Computed values

Formula; Space group; System; Theory; Result; measured
ilmenite-type MgGeO3; R-3; -; r²SCAN; "formation energy relative to the convex hull 9 meV/atom; crystal binding energy relative to isolated atoms 5.16 eV per atom; mass density 4.96 g/cm3"; density 4.97 g/cm³ (ilmenite)
TeO3; R-3c; Cl on O's site, in equilibrium with the phases into which the crystal would decompose; r2SCAN with HSE06 band edges; "formation energy (charge +1, Fermi level at VBM) 1.06 eV; formation energy (charge 0, Fermi level at VBM) 3.95 eV"; -